DFT results

Q: What does rSCAN give for SiGe in P63/mmc?
A: The electronic density of states near the Fermi level (within about 0.2 eV) is 0.343 states/eV per atom, the Fermi-surface average of v$_{F}$ is 11.64 10⁵ m/s and the energy relative to zinc blende is 449.2 meV atom⁻¹.